First-principles data

## Ir (No. 225), substitutional Mo on the Ir site at the 1/2⟨110⟩ 60° dislocation, b = 1/2⟨110⟩, line direction ⟨110⟩, slip plane (111), defect spacing of 8.1 Å along the line
GGA-PBEsol results
Mo nearest-neighbour distance in bulk: 2.68 angstrom
Löwdin charge of Mo in the bulk: 0.15 e

## molybdenum interstitial in amorphous GeSe2, q = 0, ensemble mean over amorphous models, lowest-energy site in each
r²SCAN results
remark: this method missed its lab check; a learned potential made the glass; the guest binds to a flaw of the glass in some cells
nearest-neighbour distance from Mo: 2.32 angstrom

## molybdenum interstitial in amorphous SiO2, q = 0, ensemble mean over amorphous models, lowest-energy site in each
r²SCAN results
remark: this method missed its lab check; a learned potential made the glass
nearest-neighbour distance from Mo: 1.97 angstrom

## an extra Mo atom in amorphous La2O3, charge +2, mean over cells' lowest sites
r²SCAN results
remark: this method missed its lab check; a learned potential made the glass; charge or spin leaves the guest in some cells
nearest-neighbour distance from Mo: 2.04 angstrom

## an extra Mo atom in amorphous HfAl2O5, charge +2, mean over cells' lowest sites
r²SCAN results
remark: this method missed its lab check; a learned potential made the glass
nearest-neighbour distance from Mo: 2.12 angstrom

## an extra Mo atom in amorphous Zr2Al2O7, charge +5, mean over cells' lowest sites
r²SCAN results
remark: this method missed its lab check; a learned potential made the glass
nearest-neighbour distance from Mo: 1.81 angstrom

## interstitial Mo in OSG (SiCOH) (a quarter of bridging linkages CH2), q = +3, ensemble mean over amorphous models, lowest-energy site in each
r²SCAN results
remark: this method missed its lab check; the glass is a bond-switching model
nearest-neighbour distance from Mo: 2.11 angstrom

## Cu (No. 225), substitutional Mo on the Cu site at the 1/2⟨110⟩ 60° dislocation, b = 1/2⟨110⟩, line direction ⟨110⟩, slip plane (111), defect spacing of 7.6 Å along the line
GGA-PBEsol results
Mo nearest-neighbour distance in bulk: 2.54 angstrom
Löwdin charge of Mo in the bulk: -0.56 e

## interstitial Mo atom in OSG (SiCOH) with two methyl groups per three Si atoms, q = 0, ensemble mean over amorphous models, lowest-energy site in each
r²SCAN results
remark: this method missed its lab check; the glass is a bond-switching model
nearest-neighbour distance from Mo: 1.73 angstrom

## isolated Mo atom dissolved in borosilicate glass (B/Si = 4/15), q = 0, ensemble mean over amorphous models, lowest-energy site in each
r²SCAN results
remark: this method missed its lab check; the glass is a bond-switching model
nearest-neighbour distance from Mo: 1.98 angstrom